Computed values

a Mn2P2PtRu(100) slab in Pmn2_1 (5.4 Å film) was studied in DFT (PBEsol), where its surface energy γ equals 1.9 J m-2. A sheet of WMoS3O was studied in DFT (PBEsol), where its avg. NN distance rNN equals 2.224 angstrom, its out-of-plane distance between the outermost atoms equals 3.255 angstrom, its a equals 3.055 angstrom, its unit-cell edge length b equals 5.266 angstrom, its average distance d_avg from O to the 3 nearest atoms equals 2.064 angstrom and its average distance d_avg from S to the 3 nearest atoms equals 2.387 angstrom. Within revPBE, a C3Ta2V(10-10) slab in P-3m1 (10.8 Å film) is found to have a DOS near EF (about ±0.2 eV) of 0.370 states/eV per atom. Within DFT (PBEsol), BrCdCsI2 in P4/mmm is found to have a max. Γ phonon freq. (computed cell) of 147.0 cm-1. Within DFT-LDA, a scheelite-type strontium tungstate(001) slab (11.8 Å film) is found to have a surface energy γ of 0.7 J m-2. a CoMn(11-20) slab in P-6m2 (8.5 Å film) was studied in DFT (PBEsol) (remark: doubtful), where its DOS near EF (about ±0.2 eV) equals 1.946 states/eV per atom. Within DFT-LDA, S_Sn (q = 0) (site 2 of 2) in ordered TiSnS3.5Te0.5 in Pm (24-atom cell) (remark: doubtful) is found to have a DOS near EF (about ±0.4 eV) of 0.178 states/eV per atom. Zr_Sn (q = 0) in SnZr3 in Fm-3m (32-atom cell) was studied in DFT (PBEsol), where its DOS near EF (about ±0.4 eV) equals 1.278 states/eV per atom.